r²SCAN predicts that barium lanthanum tungsten oxide (BaLa2WO7) [P21/c, monoclinic] has an average QTAIM charge of Ba of 1.60 e, an average QTAIM charge of La of 2.17 e, an average QTAIM charge of W of 3.09 e and an average QTAIM charge of O of -1.29 e.
r²SCAN predicts that barium indium germanide (Ba2InGe) [P21/m, monoclinic] has an average QTAIM charge of Ba of 1.17 e, an average QTAIM charge of In of -0.84 e and an average QTAIM charge of Ge of -1.50 e.
r²SCAN gives Sc2ZrSnB [P4/mmm] an average QTAIM charge of Sc of 1.50 e, an average QTAIM charge of Zr of 1.35 e, an average QTAIM charge of Sn of -1.95 e and an average QTAIM charge of B of -2.39 e.
r²SCAN gives the Fe-Co compound FeCo3 [Pm-3m, cubic] an average QTAIM charge of Fe of 0.28 e and an average QTAIM charge of Co of -0.09 e.
r²SCAN gives the Ti-Ni-Ru compound Ti4NiRu [P4/mmm, tetragonal] an average QTAIM charge of Ti of 0.78 e, an average QTAIM charge of Ni of -1.45 e and an average QTAIM charge of Ru of -1.67 e.
r²SCAN gives scandium gallium sulfide (Sc8GaS4) [I4/m, tetragonal] an average QTAIM charge of Sc of 1.17 e, an average QTAIM charge of Ga of -2.17 e and an average QTAIM charge of S of -1.79 e.
r²SCAN gives HoPtAl [Pnma] an average QTAIM charge of Ho of 1.60 e, an average QTAIM charge of Pt of -3.14 e and an average QTAIM charge of Al of 1.53 e.
r²SCAN gives the Sc-Zr-Pd compound ScZr3Pd4 [I4/mmm, tetragonal] an average QTAIM charge of Sc of 1.59 e, an average QTAIM charge of Zr of 1.48 e and an average QTAIM charge of Pd of -1.51 e.
r²SCAN gives B4Mg10O20SnTi [C2/m, monoclinic] an average QTAIM charge of Mg of 1.76 e, an average QTAIM charge of Ti of 2.35 e, an average QTAIM charge of Sn of 2.54 e, an average QTAIM charge of B of 2.41 e and an average QTAIM charge of O of -1.61 e.
r²SCAN gives the Ti-Ni-Al compound TiNi6Al [P4/mmm, tetragonal] an average QTAIM charge of Ti of 1.46 e, an average QTAIM charge of Ni of -0.58 e and an average QTAIM charge of Al of 2.02 e.
r2SCAN+rVV10 gives barium lanthanum silver selenide (BaLaAgSe3) [Cmcm, orthorhombic] an average QTAIM charge of Ag of 0.12 e, an average QTAIM charge of Ba of 1.47 e, an average QTAIM charge of La of 1.83 e and an average QTAIM charge of Se of -1.14 e.
r²SCAN gives C3NZr4 [R-3m, rhombohedral] an average QTAIM charge of Zr of 2.02 e, an average QTAIM charge of C of -2.07 e and an average QTAIM charge of N of -1.88 e.
r²SCAN gives Fe3Co [P4/nmm] an average QTAIM charge of Fe of 0.09 e and an average QTAIM charge of Co of -0.26 e.
r2SCAN+rVV10 predicts that C2N2PbS2 [C2/c, monoclinic] has an average QTAIM charge of Pb of 1.37 e, an average QTAIM charge of C of 0.53 e, an average QTAIM charge of N of -1.42 e and an average QTAIM charge of S of 0.20 e.
r²SCAN predicts that F6Hg3Se2Sn [C2/m, monoclinic] has an average QTAIM charge of Hg of 0.68 e, an average QTAIM charge of Sn of 2.82 e, an average QTAIM charge of Se of -0.13 e and an average QTAIM charge of F of -0.76 e.
r2SCAN+rVV10 gives At6K2Ti [Fm-3m, cubic] an average QTAIM charge of K of 0.87 e, an average QTAIM charge of Ti of 1.62 e and an average QTAIM charge of At of -0.56 e.
r2SCAN+rVV10 predicts that potassium yttrium scandium telluride (K4Y3ScTe8) [R-3m, rhombohedral] has an average QTAIM charge of K of 0.79 e, an average QTAIM charge of Y of 1.88 e, an average QTAIM charge of Sc of 1.74 e and an average QTAIM charge of Te of -1.32 e.
r²SCAN gives Sr5Ga2Sn [I4/mcm] an average QTAIM charge of Sr of 1.24 e, an average QTAIM charge of Ga of -1.74 e and an average QTAIM charge of Sn of -2.71 e.
r²SCAN gives the Sc-Ru-Rh compound Sc4RuRh3 [I4/mmm, tetragonal] an average QTAIM charge of Sc of 1.55 e, an average QTAIM charge of Ru of -1.53 e and an average QTAIM charge of Rh of -1.55 e.
r2SCAN+rVV10 gives Fr2AmBr4 [I4/mmm] an average QTAIM charge of Fr of 0.87 e, an average QTAIM charge of Am of 1.46 e and an average QTAIM charge of Br of -0.80 e.
r²SCAN gives MnAuZn2 [Fm-3m] an average QTAIM charge of Mn of 0.69 e, an average QTAIM charge of Au of -1.10 e and an average QTAIM charge of Zn of 0.21 e.
r²SCAN gives Zr5Si2Sb [I4/mcm] an average QTAIM charge of Zr of 1.10 e, an average QTAIM charge of Si of -1.80 e and an average QTAIM charge of Sb of -1.88 e.
r²SCAN gives ErO2S3U2 [I4/mmm, tetragonal] an average QTAIM charge of Er of 1.96 e, an average QTAIM charge of U of 2.30 e, an average QTAIM charge of O of -1.30 e and an average QTAIM charge of S of -1.32 e.
r2SCAN+rVV10 predicts that USn2F8 [C2/m] has an average QTAIM charge of U of 2.87 e, an average QTAIM charge of Sn of 1.68 e and an average QTAIM charge of F of -0.78 e.
r²SCAN predicts that the Sr-Pt compound Sr2Pt [P-62m, hexagonal] has an average QTAIM charge of Sr of 1.19 e and an average QTAIM charge of Pt of -2.38 e.
r²SCAN predicts that the Ba-Ag-Zn-In compound BaAgZnIn2 [Imm2, orthorhombic] has an average QTAIM charge of Ba of 1.25 e, an average QTAIM charge of Ag of -0.48 e, an average QTAIM charge of Zn of -0.24 e and an average QTAIM charge of In of -0.27 e.
r²SCAN gives BBr5Sc4 [C2/m, monoclinic] an average QTAIM charge of Sc of 1.59 e, an average QTAIM charge of B of -2.52 e and an average QTAIM charge of Br of -0.77 e.
r²SCAN gives the La-Co-Al compound LaCo2Al9 [P6/mmm, hexagonal] an average QTAIM charge of La of 1.39 e, an average QTAIM charge of Co of -5.29 e and an average QTAIM charge of Al of 1.02 e.
r²SCAN predicts that the Y-Ni-Ru-Zn compound Y2NiRuZn [Imm2, orthorhombic] has an average QTAIM charge of Y of 1.54 e, an average QTAIM charge of Ni of -1.08 e, an average QTAIM charge of Ru of -1.64 e and an average QTAIM charge of Zn of -0.37 e.
r²SCAN gives the Zr-Cu-In compound Zr2CuIn [P4/mmm, tetragonal] an average QTAIM charge of Zr of 1.03 e, an average QTAIM charge of Cu of -1.19 e and an average QTAIM charge of In of -0.87 e.
r²SCAN predicts that platinum tin selenide (PtSnSe) [Pca21, orthorhombic] has an average QTAIM charge of Pt of -0.59 e, an average QTAIM charge of Sn of 1.00 e and an average QTAIM charge of Se of -0.41 e.
r²SCAN gives lanthanum gadolinium oxide (LaGdO2) [R-3m, rhombohedral] an average QTAIM charge of La of 1.07 e, an average QTAIM charge of Gd of 1.85 e and an average QTAIM charge of O of -1.46 e.